| compound | system | theory | remark | Arrhenius activation energy of molecular desorption at 250 °C [eV] | log10 of the rate coefficient for molecular desorption in s⁻¹ at 150 °C | log10 of the rate coefficient for molecular desorption in s⁻¹ at 250 °C | log10 of the rate coefficient for molecular desorption in s⁻¹ at 350 °C | log10 of the rate coefficient for molecular desorption in s⁻¹ at 450 °C |
|---|---|---|---|---|---|---|---|---|
| amorphous SiO2 with a methylated surface, used as a model of SiOCH, having 2.8 Si-CH3 and 1.4 OH per square nanometer | SiHCl3 adsorbed, 1.45 nm² surface unit cell | transition-state theory on ωB97M-V//r2SCAN+rVV10 | not checked against measurements; one patch of a glass that a learned potential made; the slab may have a lower form | 0.43 | 10.8 | 11.8 | 12.4 | 12.9 |